Task: estimate the ωB97X-D3(BJ) result for the transition state of the gas-phase ligand exchange HfF4 + SiCl4 → HfClF3 + SiCl3F (singlet path).
Answer: d(Hf–F) of the breaking bond 2.23 Å, breaking-bond Hf-F MBO 0.32, d(Si–Cl) of the breaking bond 2.30 Å, breaking-bond Si-Cl MBO 0.74, r(Hf–Cl) for the bond being formed 2.59 Å and BO_Mayer(Hf–Cl) of the forming bond 0.50